Relaxed structures from a DFT study of a Si dangling bond (backed by two Si and one Ge, a model of the Pb1 centre) near the interface of SiO2 on Si0.75Ge0.25(001) strained to Si

They can include metastable forms and reference structures, such as a clean host or a free molecule. Learned potentials proposed many of the starting structures, and made any amorphous part.

A reaction's end (ClGe20H7O70Si113), relaxed in HSE06:
211
Lattice="10.8886 0 0 0 10.8886 0 0.5327 0.1803 30.2467" pbc="T T T"
O 2.821 8.22 0.161
O 8.329 2.737 0.274
Si 1.664 7.125 0.599
Si 3.943 9.343 0.627
Si 1.288 1.321 0.731
Si 4.43 4.136 0.673
Si 7.26 1.589 0.784
Si 9.443 3.808 0.849
Si 7.469 7.409 0.774
Si 9.163 9.132 0.755
Si 2.825 5.446 1.85
Si 5.589 8.232 1.94
Si 2.828 0.059 1.969
Si 8.326 5.553 1.978
Si 0.106 8.224 1.973
Si 5.696 2.785 2.08
Si 8.306 10.874 2.102
Si 0.054 2.646 2.189
Si 4.213 1.424 3.326
Si 1.51 4.106 3.32
Si 4.21 6.809 3.255
Si 1.476 9.578 3.341
Si 7.009 4.179 3.405
Si 9.704 6.833 3.377
Si 6.857 9.578 3.402
Si 9.62 1.308 3.52
Si 2.875 8.2 4.645
Si 2.878 2.787 4.702
Ge 5.534 5.476 4.737
Si 8.297 8.214 4.7
Ge 5.507 0.045 4.783
Si 8.318 2.784 4.776
Ge 0.142 5.438 4.757
Ge 0.129 10.846 4.835
Ge 1.522 1.423 6.141
Si 4.188 4.107 6.143
Ge 1.536 6.867 6.117
Ge 6.943 6.869 6.135
Si 4.151 9.525 6.131
Ge 6.927 1.44 6.162
Si 9.663 4.085 6.173
Si 9.605 9.505 6.177
Si 11.013 2.749 7.543
Si 5.543 2.787 7.531
Si 2.866 5.476 7.52
Si 8.298 5.454 7.506
Si 5.536 8.22 7.513
Si 10.997 8.181 7.511
Si 2.842 10.897 7.52
Si 8.287 10.914 7.525
Si 4.183 1.41 8.849
Si 9.63 1.395 8.892
Si 1.51 4.101 8.865
Si 6.937 4.112 8.88
Si 9.645 6.818 8.856
Si 4.192 6.859 8.89
Si 1.466 9.54 8.866
Si 6.907 9.565 8.867
Si 2.874 2.772 10.233
Ge 10.997 5.429 10.241
Si 8.282 8.19 10.181
Ge 5.521 10.939 10.247
Si 8.293 2.773 10.259
Ge 5.554 5.465 10.268
Si 2.832 8.225 10.251
Ge 10.976 10.878 10.272
Ge 1.514 1.409 11.628
Si 9.573 9.485 11.62
Si 4.141 9.6 11.646
Ge 6.902 1.439 11.675
Si 4.196 4.092 11.669
Si 9.64 4.095 11.667
Ge 1.494 6.816 11.654
Ge 6.961 6.868 11.657
Si 5.534 8.269 12.949
Si 11.014 2.741 13.002
Si 8.323 5.472 13.046
Si 10.902 8.115 12.986
Si 8.222 10.84 12.971
Si 5.538 2.808 13.108
Si 2.88 5.448 13.05
Si 2.829 10.947 13.079
Si 9.62 1.303 14.231
Si 1.375 9.486 14.248
Si 4.247 6.92 14.316
Si 1.494 4.073 14.381
Si 6.976 4.168 14.437
Si 6.838 9.561 14.394
Si 4.176 1.451 14.483
Si 9.606 6.816 14.491
Si 8.346 2.664 15.628
Si 2.765 8.211 15.597
Si 10.858 10.742 15.595
Si 3.022 3.002 15.848
Ge 11.008 5.383 15.825
Ge 5.766 5.767 15.767
Si 8.201 8.245 15.776
Ge 5.516 10.937 15.869
O 1.075 0.718 16.426
Si 10.098 3.472 16.952
Si 4.156 4.681 16.973
Si 1.746 6.654 16.995
Si 7.224 1.223 17.083
Si 3.881 9.634 17.055
Si 9.313 9.793 17.07
O 2.428 2.515 17.332
Si 0.918 1.939 17.473
O 3.057 5.791 17.47
Ge 6.831 7.24 17.455
O 8.294 10.979 17.598
H 2.962 10.556 17.762
O 1.001 7.421 18.224
O 6.715 2.129 18.35
O 4.882 4.066 18.298
O 9.849 9.042 18.427
O 9.638 3.561 18.547
Si 5.216 8.572 18.6
H 8.735 3.835 18.782
O 0.502 1.332 18.908
Si 6.162 3.474 19.052
O 7.392 4.572 19.116
O 9.498 6.467 19.053
Si 10.553 7.722 19.067
H 10.881 4.218 19.281
Cl 1.26 4.604 19.292
Si 7.915 6.14 19.337
O 5.832 9.839 19.457
O 4.646 7.525 19.739
Si 10.941 1.169 20.444
O 5.721 3.15 20.548
O 11 8.06 20.579
O 9.327 1.038 20.684
O 7.758 6.381 20.943
O 0.697 10.653 20.944
Si 5.583 10.362 20.974
O 4.667 0.792 21.066
O 0.589 2.417 21.293
O 3.202 2.921 21.346
Si 4.482 7.625 21.354
Si 4.689 2.348 21.494
Si 10.923 9.325 21.58
O 7.026 10.745 21.573
O 3.003 7.082 21.73
Si 8.585 0.132 21.82
O 4.792 9.174 21.758
O 9.351 9.598 21.873
Si 1.774 3.169 22.081
O 1.494 4.779 22.141
O 5.543 6.718 22.156
Si 7.034 6.164 22.389
Si 2.379 5.98 22.748
O 7.004 4.605 22.842
O 5.277 2.557 22.986
O 0.804 9.025 22.953
O 8.752 0.867 23.24
O 3.636 5.242 23.438
O 1.772 2.505 23.551
O 7.739 7.003 23.583
Si 6.279 3.521 23.815
O 1.529 6.717 23.898
Si 0.714 8.062 24.239
H 2.178 3.003 24.264
O 10.079 7.674 24.518
O 7.324 2.579 24.595
Si 8.155 1.2 24.692
Si 8.605 7.234 24.934
O 5.455 4.315 24.96
Si 4.046 5.09 24.977
O 7.218 10.845 25.178
O 1.328 8.792 25.521
O 2.849 4.201 25.623
O 4.175 6.545 25.639
O 9.403 1.453 25.687
O 8.683 5.835 25.759
O 8.003 8.414 25.878
O 5.484 8.851 25.998
Si 6.924 9.591 26.169
H 2.905 10.661 26.157
O 0.793 2.737 26.426
Si 4.592 7.685 26.703
Si 2.18 9.503 26.69
Si 10.183 2.255 26.846
Si 2.071 3.596 26.902
O 9.353 3.615 27.181
Si 8.967 5.193 27.217
O 3.255 8.407 27.261
O 3.125 2.637 27.656
O 5.275 4.208 27.703
O 6.958 10.222 27.669
O 1.153 10.009 27.836
O 1.654 4.823 27.85
O 10.192 6.029 27.903
O 5.435 6.892 27.85
O 5.402 1.495 27.995
O 10.348 1.199 28.07
O 7.616 5.363 28.082
Si 4.588 2.856 28.297
Si 6.041 5.482 28.38
Si 6.174 0.269 28.734
Si 0.579 5.564 28.794
Si 11.035 10.811 28.81
O 9.94 9.779 29.424
O 1.364 6.772 29.525
O 5.114 10.231 29.538
H 7.73 7.346 29.587
O 7.228 0.962 29.731
O 4.451 3.143 29.883
O 10.905 4.499 29.859
H 2.379 2.447 30.012
O 5.804 5.385 29.984
O 0.93 0.428 30.122
